Pd [Fm-3m] by r2SCAN+rVV10//rev-vdW-DF2 (remark: only collinear orders in a small cell were searched) -> net magnetisation per formula unit 0.44 Bohr magnetons, largest local moment 0.44 Bohr magnetons
gas-phase dissociative electron attachment e⁻ + HfCpMe2 → HfCpMe + CH3⁻ by CCSD(T)//ωB97X-D3(BJ) (remark: not checked against measurements) -> thermodynamic threshold energy at 0 K 3.02 eV
isolated slab with 8 metal-atom layers built from bulk ferroelectric Pca21 HfO2 in the (011) orientation, polar c axis, Cl⁻ adsorption on the positive face and H⁺ adsorption on the negative face, 1 of each per 37 Å² surface cell by HSE06 on r2SCAN+rVV10 geometries (remark: this method missed its lab check; sensitive to the arrangement of H; the k-mesh can miss a band edge) -> bulk-referenced IP on the positive side of the polarization 9.72 eV, bulk-referenced ionization potential of the negatively polarized surface 6.84 eV
beta-trisilicon tetranitride, interstitial iridium, ground-state configuration in each charge state by DFT (r2SCAN) (remark: the supercell may bias an open shell's anisotropy; not checked against measurements) -> biaxial strain coefficient of the formation energy, (001) plane, tensile strain positive, charge state q = 0 -84 meV/%, strain derivative of the defect formation energy for uniaxial stress along [100] (tensile strain positive), charge state 0, minimum over defect orientations -31 meV/%, highest slope of formation energy vs. tensile strain among defect orientations, uniaxial stress along [100], charge 0 -12 meV/%